Simulation summary

crystal & system & theory & remark & average adsorption energy per adsorbate at a coverage of 16.4 nm⁻² (negative if bound) [eV] \\
\hline
AlF-covered Ir(211) & periodic surface cell of 1.09 square nanometres & r²SCAN+rVV10//rev-vdW-DF2 & not checked against measurements & -4.03 \\